Simulation summary

| compound | symmetry | case | theory | result |
|---|---|---|---|---|
| Na3Y(CO3)3 | Ama2 | at 300 K | DFT (r2SCAN) | frequency below which phonons contribute 90% of κL 168 cm^-1 |
| PaCoI6 | P-31m | - | r²SCAN+U+rVV10 shifted to the HSE06 gap | direct absorption coefficient at 589 nm 11 per μm |
| FeIn2TeSe3 | P1 | - | r²SCAN+rVV10 | Te a-axis RMS displacement at 298 K 0.124 Å; rms displacement of Te along the b axis at 298 K 0.114 Å; rms thermal displacement of Te atoms parallel to c at 298 K 0.125 Å; Se a-axis RMS displacement at 298 K 0.122 Å; rms displacement of Se along the b axis at 298 K 0.120 Å; rms thermal displacement of Se atoms parallel to c at 298 K 0.118 Å |
| PtNi3Si2 | P4mm | - | DFT (r2SCAN) | EFG tensor eigenvalue Vzz for Pt -12.9 ×10²¹ V/m²; EFG asymmetry parameter η at the Pt site 0.00 |
| CaCo5Ge3 | Cmcm | - | r²SCAN + SOC | orbital contribution to the Ca magnetic moment with spins oriented along the a axis -0.002 Bohr magnetons; orbital magnetic moment of calcium with spins along the b axis -0.002 Bohr magnetons |
| GaSe (gallium selenide) | P-6m2 | mobile holes (h⁺) | r²SCAN + SOC | thermoelectric power at 600 K and a carrier density of 1e+21 cm⁻³ 42 μV/K |
| PdLaCa2 | Cmcm | - | DFT (r2SCAN) | atomic volume 32.5 Å³/atom |
| CaZr2IrO8 | Cmmm | 193Ir Mössbauer spectrum | DFT (r2SCAN) | Ir Mössbauer ΔEQ 2.42 mm/s; EFG tensor eigenvalue Vzz for Ir 15.3 ×10²¹ V/m²; EFG asymmetry parameter η at the Ir site 0.40 |